Crystal; Symmetry; System; lab value; Method; Remark; Result
tetragonal Zn2C; No. 136; (0 0 1) slab, d_slab = 8.2 Å; -; DFT-r2SCAN; -; surface energy 1.51 J/m2
V2AlC MAX phase; P63/mmc; (10-10) surface, 5.0 Å film; -; DFT-r2SCAN; doubtful; density of states within about 0.2 eV of the Fermi level 0.590 states/eV per atom
trigonal InGaSbAs; No. 156; neutral As on the Ga site (As_{Ga}), 36-atom simulation cell, with respect to the elemental phases; -; MACE-MPA-0 (machine-learned potential); -; formation energy 1.22 eV
NiCoB2; P21/m; (001) surface, 16.0 Å film; -; DFT (LDA); -; density of states within about 0.2 eV of the Fermi level 0.486 states/eV per atom
GaAs; -; -; formation enthalpy = -17 kcal/mol (298 K); DFT-r2SCAN; doubtful: it includes the strain energy of another functional's geometry; formation energy -0.45 eV/atom
Sc2In3AlN6; -; (010)-oriented film, slab thickness of about 10 Å, surface indexed in the ordered cell; -; DFT-PBEsol; -; electron affinity 3.59 eV
orthorhombic MgCuO2; No. 31; (1 0 0) slab, d_slab = 5.0 Å; -; DFT-PBEsol; -; magnetic moment 0.25 μB/atom
ScBiSSeTe; -; neutral Se vacancy (V_{Se}) (next to 2 Bi and 1 Sc) in a sheet, calculated in a cell of 20 atoms; -; DFT-HSE06; doubtful; electron affinity 4.56 eV